{"compound": "Na and In co-doped wurtzite ZnO (25% and 25% of cation sites, respectively)", "system": "stress-free, Zn24Na12In12O48 SQS supercell, one configuration", "method": "r2SCAN+rVV10", "mean BEC of O perpendicular to c [e]": -2.00, "mean c-axis Born effective charge of O [e]": -2.11}